Calculated properties

We ran r2SCAN meta-GGA on CaPd4As3 in P4/mmm and found that its wavelength (dip in reflectance) is 460 nm and its reflectance (dip in reflectance) is 37 %.
We ran r2SCAN meta-GGA on Cu3SbS4 in P-43m and found that its wavelength (dip in reflectance) is 500 nm and its reflectance (dip in reflectance) is 22 %.
We ran r2SCAN meta-GGA on TiNb2C2 in C2/c and found that its wavelength (dip in reflectance) is 450 nm and its reflectance (dip in reflectance) is 42 %.
We ran r2SCAN meta-GGA on HfPSe in Immm and found that its wavelength (dip in reflectance) is 740 nm and its reflectance (dip in reflectance) is 32 %.
When Cu3Ga4 in C2/m is calculated with r2SCAN meta-GGA, the wavelength (dip in reflectance) is 650 nm and the reflectance (dip in reflectance) is 69 %.
When Ca4RhP in P4/mmm is calculated with r2SCAN meta-GGA, the wavelength (dip in reflectance) is 460 nm and the reflectance (dip in reflectance) is 28 %.
We ran r2SCAN meta-GGA on Y2MnGa6 in Fm-3m and found that its wavelength (dip in reflectance) is 530 nm and its reflectance (dip in reflectance) is 52 %.
When ZrNiRuAl in F-43m is calculated with r2SCAN meta-GGA, the wavelength (dip in reflectance) is 580 nm and the reflectance (dip in reflectance) is 42 %.
When Th4OsRhTe2 in P2/m is calculated with r2SCAN+rVV10, the wavelength (dip in reflectance) is 570 nm and the reflectance (dip in reflectance) is 39 %.
When LaMg3Sn2 in C2/m is calculated with r2SCAN meta-GGA, the wavelength (dip in reflectance) is 670 nm and the reflectance (dip in reflectance) is 53 %.
When CaYB12 in Fm-3m is calculated with r2SCAN meta-GGA, the wavelength (dip in reflectance) is 740 nm and the reflectance (dip in reflectance) is 5 %.
When Ca5Mg4In in P4/mmm is calculated with r2SCAN meta-GGA, the wavelength (dip in reflectance) is 390 nm and the reflectance (dip in reflectance) is 54 %.
We ran r2SCAN meta-GGA on ScFe2RuC in P4/mmm and found that its wavelength (dip in reflectance) is 470 nm and its reflectance (dip in reflectance) is 41 %.
We ran r2SCAN meta-GGA on LaSc2Ru in P4/mmm and found that its wavelength (dip in reflectance) is 430 nm and its reflectance (dip in reflectance) is 43 %.
We ran r2SCAN meta-GGA on MgScTa2N4 in P2/m and found that its wavelength (dip in reflectance) is 390 nm and its reflectance (dip in reflectance) is 21 %.
When Ti2Ni9Pd in P4/mmm is calculated with r2SCAN meta-GGA, the wavelength (dip in reflectance) is 610 nm and the reflectance (dip in reflectance) is 63 %.
When Mg3Ni4As4 in Immm is calculated with r2SCAN meta-GGA, the wavelength (dip in reflectance) is 460 nm and the reflectance (dip in reflectance) is 39 %.
When La3MgGa2 in P4/mmm is calculated with r2SCAN meta-GGA, the wavelength (dip in reflectance) is 600 nm and the reflectance (dip in reflectance) is 57 %.
When Ba2SbS3 in Immm is calculated with r2SCAN+rVV10, the wavelength (dip in reflectance) is 470 nm and the reflectance (dip in reflectance) is 17 %.
We ran r2SCAN meta-GGA on YIr6Ge3Si in P-6m2 and found that its wavelength (dip in reflectance) is 460 nm and its reflectance (dip in reflectance) is 45 %.
When Sr2Cu2In in Cmmm is calculated with r2SCAN meta-GGA, the wavelength (dip in reflectance) is 460 nm and the reflectance (dip in reflectance) is 42 %.
When Y2AcS4 in Cmcm is calculated with r2SCAN meta-GGA, the wavelength (dip in reflectance) is 660 nm and the reflectance (dip in reflectance) is 8 %.
When HoRuB2 in Pnma is calculated with r2SCAN meta-GGA, the wavelength (dip in reflectance) is 440 nm and the reflectance (dip in reflectance) is 42 %.
We ran r2SCAN+U on LaMn3Ti4O12 in Im-3 and found that its wavelength (dip in reflectance) is 390 nm and its reflectance (dip in reflectance) is 14 %.